DFT results

- Pb2AlTi5 (I4/mcm, #140), (1 0 1)-oriented surface, film thickness 11.6 Å: optPBE-vdW work function 4.00 eV